Computed values

formula & symmetry & case & method & remark & result \\
\hline
ZrTa$_2$Ti$_3$Ge$_2$Si & #38 & - & DFT-PBEsol & doubtful: two programs disagree under PBEsol & extinction coefficient at 589 nm 3.369 \\
W$_3$CrO$_{12}$ & #107 & on the lattice of W3MoO12 & DFT-PBEsol & doubtful & extinction coefficient at 589 nm 1.504 \\
Pb$_3$CdSe$_4$ & #38 & at 2 GPa & M08-SO & doubtful & extinction coefficient at 589 nm 0.000 \\
Co2N & P42/mnm & - & DFT-PBEsol & doubtful: two programs disagree under PBEsol & extinction coefficient at 589 nm 4.045; refractive index at 193 nm 0.847; extinction coefficient at 193 nm 1.365 \\
IrRh6In & P4/mmm & - & DFT-PBEsol & doubtful: two programs disagree under PBEsol & extinction coefficient at 589 nm 5.516 \\
In$_2$Al$_2$SbAs$_3$ & #65 & - & DFT-r2SCAN & doubtful & extinction coefficient at 589 nm 2.344 \\
KBaHgSb & #129 & - & DFT-HSE06 & doubtful & extinction coefficient at 589 nm 1.976 \\
VNiGe & #187 & - & DFT-PBEsol & doubtful: two programs disagree under PBEsol & extinction coefficient at 589 nm 2.592 \\